MACE-MPA-0 (machine-learned potential) predicts that Sr2PbSnO6 (space group P21/c) has a shear modulus (VRH average) of 60.36 GPa, an isotropic Young's modulus in the Voigt–Reuss–Hill (VRH) scheme of 155.9 GPa, a νH of 0.291, a polycrystalline longitudinal sound velocity of 5.479 km s⁻¹, a S-wave velocity of the polycrystalline material of 2.975 km s⁻¹ and an elastic-constant Debye temperature TD of 404.9 K.

PBEsol predicts that Zn4P2IBr (space group I-4) has a shear modulus (VRH average) of 19.08 GPa, an isotropic Young's modulus in the Voigt–Reuss–Hill (VRH) scheme of 50.32 GPa, an elastic modulus C11 of 60.41 GPa, an elastic modulus C12 of 37.19 GPa and an elastic modulus C13 of 37.96 GPa.

r2SCAN gives HgCdSTe (space group R3m) a shear modulus (VRH average) of 13.59 GPa, an isotropic Young's modulus in the Voigt–Reuss–Hill (VRH) scheme of 37.10 GPa, an elastic modulus C11 of 67.81 GPa, an elastic modulus C12 of 34.55 GPa, an elastic modulus C13 of 32.73 GPa and an elastic modulus C33 of 78.64 GPa.

PET-OMAD-S (machine-learned potential) predicts that ScPd2Ga2 (space group P-3m1) has a shear modulus (VRH average) of 33.17 GPa, an isotropic Young's modulus in the Voigt–Reuss–Hill (VRH) scheme of 90.66 GPa, an elastic modulus C11 of 165.4 GPa, an elastic modulus C12 of 74.06 GPa, an elastic modulus C13 of 75.52 GPa and an elastic modulus C33 of 260.1 GPa.

MACE-MPA-0 (machine-learned potential) gives B2S3 (boron sulfide) (space group Cmc21) a shear modulus (VRH average) of 46.58 GPa, an isotropic Young's modulus in the Voigt–Reuss–Hill (VRH) scheme of 115.4 GPa, a νH of 0.238, a polycrystalline longitudinal sound velocity of 7.138 km s⁻¹, a S-wave velocity of the polycrystalline material of 4.184 km s⁻¹ and an elastic-constant Debye temperature TD of 563.8 K.

SevenNet-0 (machine-learned potential) gives PdCu4In (space group F-43m) a shear modulus (VRH average) of 26.61 GPa, an isotropic Young's modulus in the Voigt–Reuss–Hill (VRH) scheme of 74.79 GPa, an elastic modulus C11 of 159.9 GPa, an elastic modulus C12 of 117.2 GPa, an elastic modulus C44 of 30.82 GPa and a νH of 0.405.

vdW-DF2 predicts that KSrP (space group F-43m) has a shear modulus (VRH average) of 13.95 GPa, an isotropic Young's modulus in the Voigt–Reuss–Hill (VRH) scheme of 35.59 GPa, an elastic modulus C11 of 53.87 GPa, an elastic modulus C12 of 12.82 GPa and an elastic modulus C44 of 10.72 GPa.

SevenNet-0 (machine-learned potential) predicts that ScNiGe (space group P-62m) has a shear modulus (VRH average) of 37.75 GPa, an isotropic Young's modulus in the Voigt–Reuss–Hill (VRH) scheme of 103.3 GPa, an elastic modulus C11 of 173.3 GPa, an elastic modulus C12 of 98.10 GPa, an elastic modulus C13 of 116.7 GPa and an elastic modulus C33 of 173.7 GPa.

MACE-MPA-0+D3(BJ) (machine-learned potential) predicts that Ga2Se2S3 (space group C2/m) has a shear modulus (VRH average) of 15.06 GPa, an isotropic Young's modulus in the Voigt–Reuss–Hill (VRH) scheme of 38.35 GPa, a highest Γ-point phonon frequency of the simulation cell of 329.7 cm⁻¹ and a νH of 0.274.

PET-OMat-S+D3(BJ) (machine-learned potential) predicts that B5PAs3Sb (space group R3m) has a shear modulus (VRH average) of 114.3 GPa, an isotropic Young's modulus in the Voigt–Reuss–Hill (VRH) scheme of 265.3 GPa, an elastic modulus C11 of 289.6 GPa, an elastic modulus C12 of 54.39 GPa, an elastic modulus C13 of 41.54 GPa and an elastic modulus C33 of 319.2 GPa.

PET-OMat-S (machine-learned potential) predicts that PbMgCd2TeSSe2 (space group P1) has a shear modulus (VRH average) of 9.25 GPa, an isotropic Young's modulus in the Voigt–Reuss–Hill (VRH) scheme of 25.01 GPa, a highest Γ-point phonon frequency of the simulation cell of 305.7 cm⁻¹, a mixing energy relative to PbCd3TeSSe2 and PbMg3TeSSe2 in the Cm structure of 1.176 meV per atom, a νH of 0.352 and a polycrystalline longitudinal sound velocity of 2.805 km s⁻¹.

MACE-MPA-0 (machine-learned potential) predicts that Mg4IrNiIn2 (space group P-6m2) has a shear modulus (VRH average) of 27.69 GPa, an isotropic Young's modulus in the Voigt–Reuss–Hill (VRH) scheme of 73.09 GPa, an elastic modulus C11 of 118.6 GPa, an elastic modulus C12 of 80.97 GPa, an elastic modulus C13 of 24.91 GPa and an elastic modulus C33 of 118.7 GPa.

MACE-MPA-0 (machine-learned potential) gives TiSiO4 (space group I-4m2) a shear modulus (VRH average) of 87.87 GPa, an isotropic Young's modulus in the Voigt–Reuss–Hill (VRH) scheme of 231.0 GPa, an elastic modulus C11 of 315.6 GPa, an elastic modulus C12 of 147.2 GPa, an elastic modulus C13 of 160.2 GPa and an elastic modulus C33 of 297.7 GPa.

MACE-MPA-0+D3(BJ) (machine-learned potential) gives BiAsSe3 (space group R3m) a shear modulus (VRH average) of 18.93 GPa, an isotropic Young's modulus in the Voigt–Reuss–Hill (VRH) scheme of 49.65 GPa, an elastic modulus C11 of 82.66 GPa, an elastic modulus C12 of 33.05 GPa, an elastic modulus C13 of 32.08 GPa and an elastic modulus C33 of 48.80 GPa.

PBEsol predicts that EuY2O4I (space group P4/mmm) has a shear modulus (VRH average) of 24.88 GPa, an isotropic Young's modulus in the Voigt–Reuss–Hill (VRH) scheme of 66.18 GPa, an elastic modulus C11 of 178.3 GPa, an elastic modulus C12 of 62.03 GPa, an elastic modulus C13 of 22.13 GPa and an elastic modulus C33 of 78.48 GPa.

PBEsol gives NaCl-type magnesium telluride a shear modulus (VRH average) of 33.53 GPa, an isotropic Young's modulus in the Voigt–Reuss–Hill (VRH) scheme of 82.25 GPa, an elastic modulus C11 of 100.8 GPa, an elastic modulus C12 of 24.81 GPa, an elastic modulus C44 of 30.84 GPa and a highest Γ-point phonon frequency of the simulation cell of 177.2 cm⁻¹.

PET-MAD-S 1.6+D3(BJ) (machine-learned potential) gives MgZn4S4Te (space group R3m) a shear modulus (VRH average) of 28.25 GPa, an isotropic Young's modulus in the Voigt–Reuss–Hill (VRH) scheme of 74.21 GPa, an elastic modulus C11 of 106.2 GPa, an elastic modulus C12 of 49.56 GPa, an elastic modulus C13 of 40.84 GPa and an elastic modulus C33 of 121.7 GPa.

MACE-MPA-0 (machine-learned potential) gives YPdSi2 (space group R-3m) a shear modulus (VRH average) of 53.52 GPa, an isotropic Young's modulus in the Voigt–Reuss–Hill (VRH) scheme of 140.2 GPa, an elastic modulus C11 of 222.6 GPa, an elastic modulus C12 of 114.3 GPa, an elastic modulus C13 of 62.19 GPa and an elastic modulus C33 of 198.4 GPa.

rVV10 predicts that Bi2Sb2S3Te3 (space group R-3m) has a shear modulus (VRH average) of 21.37 GPa, an isotropic Young's modulus in the Voigt–Reuss–Hill (VRH) scheme of 54.01 GPa, an elastic modulus C11 of 81.09 GPa, an elastic modulus C12 of 25.51 GPa, an elastic modulus C13 of 24.90 GPa and an elastic modulus C33 of 44.22 GPa.

PET-MAD-S 1.6 (machine-learned potential) gives Cd4S2SeTe (space group I-4) a shear modulus (VRH average) of 14.61 GPa, an isotropic Young's modulus in the Voigt–Reuss–Hill (VRH) scheme of 39.95 GPa, an elastic modulus C11 of 61.01 GPa, an elastic modulus C12 of 44.66 GPa, an elastic modulus C13 of 44.96 GPa and an elastic modulus C33 of 61.27 GPa.

PET-OMat-S (machine-learned potential) predicts that Zr3Pt6Fe2Co (space group C2/m) has a shear modulus (VRH average) of 95.93 GPa, an isotropic Young's modulus in the Voigt–Reuss–Hill (VRH) scheme of 243.1 GPa, a νH of 0.267, a polycrystalline longitudinal sound velocity of 4.586 km s⁻¹, a S-wave velocity of the polycrystalline material of 2.584 km s⁻¹ and an elastic-constant Debye temperature TD of 342.9 K.

PET-MAD-S 1.6 (machine-learned potential) predicts that CsRbIBr (space group Imm2) has a shear modulus (VRH average) of 5.08 GPa, an isotropic Young's modulus in the Voigt–Reuss–Hill (VRH) scheme of 13.05 GPa, a highest Γ-point phonon frequency of the simulation cell of 87.44 cm⁻¹, a mixing energy relative to CsRbBr2 and CsRbI2 in the P-6m2 structure of 8.482 meV per atom, a νH of 0.285 and a polycrystalline longitudinal sound velocity of 2.177 km s⁻¹.

PBEsol predicts that CsKLiBi (space group R3m) has a shear modulus (VRH average) of 4.85 GPa, an isotropic Young's modulus in the Voigt–Reuss–Hill (VRH) scheme of 11.97 GPa, an elastic modulus C11 of 24.97 GPa, an elastic modulus C12 of 6.32 GPa, an elastic modulus C13 of 4.29 GPa and an elastic modulus C33 of 5.73 GPa.

PET-MAD-S 1.6 (machine-learned potential) predicts that Al2S2Se (space group I41md) has a shear modulus (VRH average) of 22.53 GPa, an isotropic Young's modulus in the Voigt–Reuss–Hill (VRH) scheme of 54.62 GPa, an elastic modulus C11 of 78.57 GPa, an elastic modulus C12 of 12.46 GPa, an elastic modulus C13 of 13.36 GPa and an elastic modulus C33 of 53.46 GPa.

PBEsol gives CdHgZnSe3 (space group Imm2) a shear modulus (VRH average) of 17.95 GPa, an isotropic Young's modulus in the Voigt–Reuss–Hill (VRH) scheme of 48.61 GPa, a νH of 0.354, a polycrystalline longitudinal sound velocity of 3.503 km s⁻¹, a S-wave velocity of the polycrystalline material of 1.665 km s⁻¹ and an elastic-constant Debye temperature TD of 187.5 K.

PET-MAD-S 1.6+D3(BJ) (machine-learned potential) gives Ra3Sr3S2O4 (space group P-1) a shear modulus (VRH average) of 21.29 GPa, an isotropic Young's modulus in the Voigt–Reuss–Hill (VRH) scheme of 54.01 GPa, a highest Γ-point phonon frequency of the simulation cell of 410.8 cm⁻¹, a νH of 0.268, a polycrystalline longitudinal sound velocity of 3.410 km s⁻¹ and a S-wave velocity of the polycrystalline material of 1.919 km s⁻¹.

PET-OMat-S (machine-learned potential) gives RuAu (space group P4/nmm) a shear modulus (VRH average) of 58.58 GPa, an isotropic Young's modulus in the Voigt–Reuss–Hill (VRH) scheme of 158.4 GPa, an elastic modulus C11 of 321.5 GPa, an elastic modulus C12 of 114.7 GPa, an elastic modulus C13 of 135.9 GPa and an elastic modulus C33 of 215.9 GPa.

PET-OMAD-S (machine-learned potential) predicts that Sc3Sb2S (space group Immm) has a shear modulus (VRH average) of 43.54 GPa, an isotropic Young's modulus in the Voigt–Reuss–Hill (VRH) scheme of 110.3 GPa, a νH of 0.267, a polycrystalline longitudinal sound velocity of 5.144 km s⁻¹, a S-wave velocity of the polycrystalline material of 2.900 km s⁻¹ and an elastic-constant Debye temperature TD of 343.1 K.

Stillinger-Weber (force field) gives CdHgZn2S4 (space group Amm2) a shear modulus (VRH average) of 27.63 GPa, an isotropic Young's modulus in the Voigt–Reuss–Hill (VRH) scheme of 73.92 GPa, a νH of 0.338, a polycrystalline longitudinal sound velocity of 4.595 km s⁻¹, a S-wave velocity of the polycrystalline material of 2.275 km s⁻¹ and an elastic-constant Debye temperature TD of 270.3 K.

PET-OMat-S (machine-learned potential) gives Sc4HfCu (space group P4/mmm) a shear modulus (VRH average) of 29.15 GPa, an isotropic Young's modulus in the Voigt–Reuss–Hill (VRH) scheme of 75.97 GPa, an elastic modulus C11 of 101.6 GPa, an elastic modulus C12 of 36.44 GPa, an elastic modulus C13 of 53.37 GPa and an elastic modulus C33 of 89.27 GPa.

MACE-MPA-0 (machine-learned potential) predicts that K2CdSnO4 (space group I-4) (remark: doubtful: it relaxed to a cell whose proportions differ from the given one's by over 8%) has a shear modulus (VRH average) of 12.78 GPa, an isotropic Young's modulus in the Voigt–Reuss–Hill (VRH) scheme of 34.65 GPa, an elastic modulus C11 of 83.70 GPa, an elastic modulus C12 of 29.17 GPa, an elastic modulus C13 of 36.16 GPa and an elastic modulus C33 of 35.22 GPa.

rVV10 predicts that Hf2SnS4Se2 (space group Cm) has a shear modulus (VRH average) of 19.65 GPa, an isotropic Young's modulus in the Voigt–Reuss–Hill (VRH) scheme of 49.56 GPa and a νH of 0.261.